Computed values

Task: estimate the Boltzmann equation in the hybrid HSE06 result for CaPbZr<sub>2</sub>O<sub>6</sub> (Pmc2<sub>1</sub>) (temperature: 300).
Answer: mean lattice thermal conductivity at 300 K by the Boltzmann equation in HSE06 1.56 W/(m K), lattice thermal conductivity in its worst direction at 300 K by the Boltzmann equation in HSE06 1.39 W/(m K), ratio of the best direction's lattice thermal conductivity to the worst's at 300 K by the Boltzmann equation in HSE06 1.21, mean width of the phonons, as a share of their frequency, at 300 K by the Boltzmann equation in HSE06 5.42 % and share of the lattice thermal conductivity that is tunnelling between modes at 300 K by the Boltzmann equation in HSE06 41.80 %

Task: estimate the r2SCAN result for the (310) surface of Bi12GeO20 (I23).
Answer: surface energy 0.6 J/m2